We ran r2SCAN shifted to the HSE06 gap on YAlO2S [P4mm] and found that its onset of direct absorption at 1 per μm is 5.21 eV, its calculated onset above band gap is 0.54 eV, its onset of direct absorption at 10 per μm is 5.59 eV, its direct absorption at 589 nm is 0.00 per μm and its efficiency of an ideal solar cell 0.5 μm thick by direct absorption is 0.0 %.
When Pb3(B3O7)(NO3) [Pnma] is calculated with r2SCAN shifted to the HSE06 gap, the onset of direct absorption at 1 per μm is 4.64 eV, the calculated onset above band gap is 0.15 eV, the onset of direct absorption at 10 per μm is 5.34 eV, the direct absorption at 589 nm is 0.00 per μm and the efficiency of an ideal solar cell 0.5 μm thick by direct absorption is 0.0 %.
When C16H13Cl2N3S [C2/c] is calculated with r2SCAN+rVV10 shifted to the HSE06 gap, the onset of direct absorption at 1 per μm is 2.79 eV, the calculated onset above band gap is 0.07 eV, the onset of direct absorption at 10 per μm is 3.01 eV, the direct absorption at 589 nm is 0.00 per μm and the efficiency of an ideal solar cell 0.5 μm thick by direct absorption is 6.6 %.
When Ba4GdSbO8 [Cmmm] is calculated with r2SCAN shifted to the HSE06 gap, the onset of direct absorption at 1 per μm is 5.29 eV, the calculated onset above band gap is 0.82 eV, the onset of direct absorption at 10 per μm is 6.13 eV, the direct absorption at 589 nm is 0.00 per μm and the efficiency of an ideal solar cell 0.5 μm thick by direct absorption is 0.0 %.
We ran r2SCAN shifted to the HSE06 gap on Sr2ScRhO5 [Cmc21] and found that its onset of direct absorption at 1 per μm is 3.01 eV, its calculated onset above band gap is 0.11 eV, its onset of direct absorption at 10 per μm is 3.88 eV, its direct absorption at 589 nm is 0.00 per μm and its efficiency of an ideal solar cell 0.5 μm thick by direct absorption is 3.7 %.
When KTl2YBr6 [R3] is calculated with r2SCAN shifted to the HSE06 gap with spin–orbit coupling, the onset of direct absorption at 1 per μm is 4.52 eV, the calculated onset above band gap is 0.05 eV, the onset of direct absorption at 10 per μm is 4.59 eV, the direct absorption at 589 nm is 0.00 per μm and the efficiency of an ideal solar cell 0.5 μm thick by direct absorption is 0.0 %.
We ran r2SCAN+rVV10 shifted to the HSE06 gap on Rb2InHCl6 [Cm] and found that its onset of direct absorption at 1 per μm is 5.05 eV, its calculated onset above band gap is 0.26 eV, its onset of direct absorption at 10 per μm is 5.47 eV, its direct absorption at 589 nm is 0.00 per μm and its efficiency of an ideal solar cell 0.5 μm thick by direct absorption is 0.0 %.
When Ca2Fe2O5 [Pbam] is calculated with r2SCAN+U shifted to the HSE06 gap, the onset of direct absorption at 1 per μm is 3.84 eV, the calculated onset above band gap is 0.23 eV, the onset of direct absorption at 10 per μm is 4.05 eV, the direct absorption at 589 nm is 0.00 per μm and the efficiency of an ideal solar cell 0.5 μm thick by direct absorption is 0.2 %.
When Al(C4O4)(OH)·3H2O [P-1] is calculated with r2SCAN+rVV10 shifted to the HSE06 gap, the onset of direct absorption at 1 per μm is 4.48 eV, the calculated onset above band gap is 0.03 eV, the onset of direct absorption at 10 per μm is 4.55 eV, the direct absorption at 589 nm is 0.00 per μm and the efficiency of an ideal solar cell 0.5 μm thick by direct absorption is 0.0 %.
When Gd2W4O15 [P21/c] is calculated with r2SCAN shifted to the HSE06 gap, the onset of direct absorption at 1 per μm is 5.54 eV, the calculated onset above band gap is 0.07 eV, the onset of direct absorption at 10 per μm is 5.68 eV, the direct absorption at 589 nm is 0.00 per μm and the efficiency of an ideal solar cell 0.5 μm thick by direct absorption is 0.0 %.
When NbVO5 [Pnma] is calculated with r2SCAN shifted to the HSE06 gap, the onset of direct absorption at 1 per μm is 3.65 eV, the calculated onset above band gap is 0.38 eV, the onset of direct absorption at 10 per μm is 3.95 eV, the direct absorption at 589 nm is 0.00 per μm and the efficiency of an ideal solar cell 0.5 μm thick by direct absorption is 1.0 %.
We ran r2SCAN shifted to the HSE06 gap with spin–orbit coupling on BiTaO4 [Pnc2] and found that its onset of direct absorption at 1 per μm is 4.05 eV, its calculated onset above band gap is 0.08 eV, its onset of direct absorption at 10 per μm is 4.24 eV, its direct absorption at 589 nm is 0.00 per μm and its efficiency of an ideal solar cell 0.5 μm thick by direct absorption is 0.0 %.
We ran r2SCAN shifted to the HSE06 gap on LiPO3 [P21/c] and found that its onset of direct absorption at 1 per μm is 8.44 eV, its calculated onset above band gap is 0.80 eV, its onset of direct absorption at 10 per μm is 9.39 eV, its direct absorption at 589 nm is 0.00 per μm and its efficiency of an ideal solar cell 0.5 μm thick by direct absorption is 0.0 %.
We ran r2SCAN+rVV10 shifted to the HSE06 gap on FrYMnSe3 [Cmcm] and found that its onset of direct absorption at 1 per μm is 3.16 eV, its calculated onset above band gap is 0.16 eV, its onset of direct absorption at 10 per μm is 3.26 eV, its direct absorption at 589 nm is 0.00 per μm and its efficiency of an ideal solar cell 0.5 μm thick by direct absorption is 3.1 %.
When YbO2 [C2/m] is calculated with r2SCAN shifted to the HSE06 gap, the onset of direct absorption at 1 per μm is 4.52 eV, the calculated onset above band gap is 0.06 eV, the onset of direct absorption at 10 per μm is 4.69 eV, the direct absorption at 589 nm is 0.00 per μm and the efficiency of an ideal solar cell 0.5 μm thick by direct absorption is 0.0 %.
We ran r2SCAN+rVV10 shifted to the HSE06 gap on Na2LiSbCl6 [R3] and found that its onset of direct absorption at 1 per μm is 4.41 eV, its calculated onset above band gap is 0.12 eV, its onset of direct absorption at 10 per μm is 4.43 eV, its direct absorption at 589 nm is 0.00 per μm and its efficiency of an ideal solar cell 0.5 μm thick by direct absorption is 0.0 %.
We ran r2SCAN+rVV10 shifted to the HSE06 gap on NH4AsO2 [P21/c] and found that its onset of direct absorption at 1 per μm is 5.17 eV, its calculated onset above band gap is 0.28 eV, its onset of direct absorption at 10 per μm is 5.26 eV, its direct absorption at 589 nm is 0.00 per μm and its efficiency of an ideal solar cell 0.5 μm thick by direct absorption is 0.0 %.
We ran r2SCAN+rVV10 shifted to the HSE06 gap on CsAgCaBr4 [P21/m] and found that its onset of direct absorption at 1 per μm is 4.62 eV, its calculated onset above band gap is 0.21 eV, its onset of direct absorption at 10 per μm is 5.32 eV, its direct absorption at 589 nm is 0.00 per μm and its efficiency of an ideal solar cell 0.5 μm thick by direct absorption is 0.0 %.
When Rb2LiCl3 [Cmcm] is calculated with r2SCAN+rVV10 shifted to the HSE06 gap, the onset of direct absorption at 1 per μm is 6.71 eV, the calculated onset above band gap is 0.13 eV, the onset of direct absorption at 10 per μm is 7.69 eV, the direct absorption at 589 nm is 0.00 per μm and the efficiency of an ideal solar cell 0.5 μm thick by direct absorption is 0.0 %.
When ZrSn2F8 [C2/m] is calculated with r2SCAN+rVV10 shifted to the HSE06 gap, the onset of direct absorption at 1 per μm is 5.11 eV, the calculated onset above band gap is 0.06 eV, the onset of direct absorption at 10 per μm is 5.22 eV, the direct absorption at 589 nm is 0.00 per μm and the efficiency of an ideal solar cell 0.5 μm thick by direct absorption is 0.0 %.
We ran r2SCAN shifted to the HSE06 gap with spin–orbit coupling on FrRbI2 [R-3m] and found that its onset of direct absorption at 1 per μm is 4.40 eV, its calculated onset above band gap is 0.03 eV, its onset of direct absorption at 10 per μm is 5.24 eV, its direct absorption at 589 nm is 0.00 per μm and its efficiency of an ideal solar cell 0.5 μm thick by direct absorption is 0.0 %.
We ran r2SCAN+rVV10 shifted to the HSE06 gap on CsMgI3 [P63/mmc] and found that its onset of direct absorption at 1 per μm is 4.74 eV, its calculated onset above band gap is 0.69 eV, its onset of direct absorption at 10 per μm is 5.57 eV, its direct absorption at 589 nm is 0.00 per μm and its efficiency of an ideal solar cell 0.5 μm thick by direct absorption is 0.0 %.
When NiMn3O8 [R-3m] is calculated with r2SCAN+U shifted to the HSE06 gap, the onset of direct absorption at 1 per μm is 2.96 eV, the calculated onset above band gap is 0.17 eV, the onset of direct absorption at 10 per μm is 3.20 eV, the direct absorption at 589 nm is 0.00 per μm and the efficiency of an ideal solar cell 0.5 μm thick by direct absorption is 4.9 %.
We ran r2SCAN shifted to the HSE06 gap on BaMgH3F [Cmcm] and found that its onset of direct absorption at 1 per μm is 3.91 eV, its calculated onset above band gap is 1.21 eV, its onset of direct absorption at 10 per μm is 4.59 eV, its direct absorption at 589 nm is 0.00 per μm and its efficiency of an ideal solar cell 0.5 μm thick by direct absorption is 0.3 %.
When Sm(NO3)3·6H2O [P-1] is calculated with r2SCAN+rVV10 shifted to the HSE06 gap (remark: 4f levels left out), the onset of direct absorption at 1 per μm is 5.87 eV, the calculated onset above band gap is 0.48 eV, the onset of direct absorption at 10 per μm is 6.32 eV, the direct absorption at 589 nm is 0.00 per μm and the efficiency of an ideal solar cell 0.5 μm thick by direct absorption is 0.0 %.
We ran r2SCAN shifted to the HSE06 gap on La2S6O21 [P-1] and found that its onset of direct absorption at 1 per μm is 7.35 eV, its calculated onset above band gap is 0.01 eV, its onset of direct absorption at 10 per μm is 7.85 eV, its direct absorption at 589 nm is 0.00 per μm and its efficiency of an ideal solar cell 0.5 μm thick by direct absorption is 0.0 %.
When RbLaBe2F8 [R-3] is calculated with r2SCAN shifted to the HSE06 gap, the onset of direct absorption at 1 per μm is 9.05 eV, the calculated onset above band gap is 0.18 eV, the onset of direct absorption at 10 per μm is 10.53 eV, the direct absorption at 589 nm is 0.00 per μm and the efficiency of an ideal solar cell 0.5 μm thick by direct absorption is 0.0 %.
We ran r2SCAN+U shifted to the HSE06 gap on Li4CrAsO6 [C2] and found that its onset of direct absorption at 1 per μm is 5.17 eV, its calculated onset above band gap is 0.30 eV, its onset of direct absorption at 10 per μm is 5.55 eV, its direct absorption at 589 nm is 0.00 per μm and its efficiency of an ideal solar cell 0.5 μm thick by direct absorption is 0.0 %.
We ran r2SCAN+rVV10 shifted to the HSE06 gap on K4AuBr2Cl [P2/m] and found that its onset of direct absorption at 1 per μm is 3.82 eV, its calculated onset above band gap is 0.00 eV, its onset of direct absorption at 10 per μm is 3.96 eV, its direct absorption at 589 nm is 0.00 per μm and its efficiency of an ideal solar cell 0.5 μm thick by direct absorption is 0.2 %.
When SrSnO3 [P4/mbm] is calculated with r2SCAN shifted to the HSE06 gap, the onset of direct absorption at 1 per μm is 3.88 eV, the calculated onset above band gap is 0.53 eV, the onset of direct absorption at 10 per μm is 4.72 eV, the direct absorption at 589 nm is 0.00 per μm and the efficiency of an ideal solar cell 0.5 μm thick by direct absorption is 0.1 %.
When K2Am2Ti3O10 [Fmm2] is calculated with r2SCAN shifted to the HSE06 gap, the onset of direct absorption at 1 per μm is 2.77 eV, the calculated onset above band gap is 0.17 eV, the onset of direct absorption at 10 per μm is 2.92 eV, the direct absorption at 589 nm is 0.00 per μm and the efficiency of an ideal solar cell 0.5 μm thick by direct absorption is 6.9 %.
When Li2Ca2Si2O7 [P6122] is calculated with r2SCAN shifted to the HSE06 gap, the onset of direct absorption at 1 per μm is 7.13 eV, the calculated onset above band gap is 0.52 eV, the onset of direct absorption at 10 per μm is 7.90 eV, the direct absorption at 589 nm is 0.00 per μm and the efficiency of an ideal solar cell 0.5 μm thick by direct absorption is 0.0 %.